Simulation summary

Rb3PbCl5 in Pnma
functional: r2SCAN+rVV10
root-mean-square displacement of Rb along one axis at 0 K: 0.055 angstrom
root-mean-square displacement of Pb along one axis at 0 K: 0.041 angstrom
root-mean-square displacement of Cl along one axis at 0 K: 0.067 angstrom

Pt1 Se1 Sn1 in Pca21
functional: DFT (r2SCAN)
root-mean-square displacement of Pt along one axis at 0 K: 0.029 angstrom
root-mean-square displacement of Sn along one axis at 0 K: 0.034 angstrom
root-mean-square displacement of Se along one axis at 0 K: 0.037 angstrom